the gas-phase dissociation SO2Br → SOBr + O; B2GP-PLYP-D3(BJ)//ωB97X-D3(BJ) (remark: not checked against measurements); bond dissociation energy at 0 K: 3.66 eV